Computed values

Q: What does WC give for a (11-20)-oriented wurtzite SZn surface (P6_3mc) (3.8 Å thin film) (remark: doubtful: it includes the strain energy of another functional's geometry)?
A: The surface energy is 0.47 J/m2.

Q: What does PET-OMat-S (machine-learned potential) give for a (110)-oriented O4SiTh surface (I4_1/amd) (12.6 Å thin film)?
A: The surface energy is 1.04 J/m2.

Task: estimate the PBE result for a (010)-oriented ordered Sn0.5Ge0.5N surface (Ima2) (11.5 Å thin film) (remark: doubtful: it includes the strain energy of another functional's geometry).
Answer: surface energy 1.00 J/m2

Task: estimate the PET-OMAD-S (machine-learned potential) result for the (10-10) surface of TiNbC2 (R-3m) (4.5 Å film).
Answer: surface energy 4.11 J/m2

Task: estimate the SevenNet-0 (machine-learned potential) result for a (100)-oriented Co2MoSi2Ti surface (Pmn2_1) (5.4 Å thin film).
Answer: surface energy 2.23 J/m2

Task: estimate the PBEsol result for a (110)-oriented ordered Sc0.5In0.5N surface (P4/mmm) (9.1 Å thin film).
Answer: surface energy 1.04 J/m2

Q: What does PBE+D3(BJ) give for a (110)-oriented AgCuO4 surface (Imma) (6.1 Å thin film) (remark: doubtful: it includes the strain energy of another functional's geometry)?
A: The surface energy is 0.48 J/m2.

Q: What does PBE give for a (010)-oriented TaW surface (Cmmm) (13.8 Å thin film)?
A: The surface energy is 2.73 J/m2.

Task: estimate the PBEsol result for a (110)-oriented GeLaPt surface (I4_1md) (6.0 Å thin film).
Answer: surface energy 1.15 J/m2

Task: estimate the revPBE+D3(BJ) result for the (110) surface of InTe (Fm-3m) (4.4 Å film) (remark: doubtful).
Answer: surface energy 0.53 J/m2

Task: estimate the SevenNet-0 (machine-learned potential) result for the (11-20) surface of Ga2NP (R3m) (5.3 Å film).
Answer: surface energy 0.45 J/m2

Task: estimate the PBEsol result for a (110)-oriented tetragonal AgGaS2 surface (8.0 Å thin film).
Answer: surface energy 0.42 J/m2

Task: estimate the r²SCAN result for a (11-20)-oriented GeSSeSn surface (R3m) (8.0 Å thin film).
Answer: surface energy 0.20 J/m2

Task: estimate the PBEsol result for a (110)-oriented CdLiPtSn surface (F-43m) (6.9 Å thin film).
Answer: surface energy 0.84 J/m2

Q: What does optB88-vdW give for a (111)-oriented HgPt3 surface (Pm-3m) (11.6 Å thin film)?
A: The surface energy is 1.56 J/m2.

Q: What does PBE give for the (100) surface of Si3CGe2 (I-4m2) (7.2 Å film) (remark: doubtful: it includes the strain energy of another functional's geometry)?
A: The surface energy is 0.82 J/m2.